First-principles data

Ba2AgAl4Si3 (space group P-4m2, #115); DFT-r2SCAN; D_calc: 4.33 g cm⁻³
Co2Mn3Ti(PO4)6 (space group P1, #1); r²SCAN+U; P 3p orbital occupancy per atom: 1.0; normalized first moment of the occupied P 3p projected density of states about the VBM: -5.99 eV; O 2p orbital occupancy per atom: 5.0; normalized first moment of the occupied O 2p projected density of states about the VBM: -3.80 eV
Ti4Mo2Si5 (space group Ibam); DFT-r2SCAN; bare intraband plasma frequency ħω_p: 2.45 eV; minimum principal-axis bare plasma energy ħω_p,min: 1.18 eV; lowest volume plasmon energy Ep: 19.75 eV; solar absorptivity of the opaque material: 47 %; daylight transmittance of a 10 nm film: 22 %; bandwidth of hyperbolic dispersion: 0.00 eV
Ti2MnPd9 (space group P4/mmm, #123); DFT-r2SCAN; Ti 3d orbital occupancy per atom: 2.6; barycentre of the filled part of the Ti 3d band referenced to the Fermi energy: -2.54 eV; Mn 3d orbital occupancy per atom: 5.4; barycentre of the filled part of the Mn 3d band referenced to the Fermi energy: -2.97 eV; Pd 4d orbital occupancy per atom: 9.3; barycentre of the filled part of the Pd 4d band referenced to the Fermi energy: -2.98 eV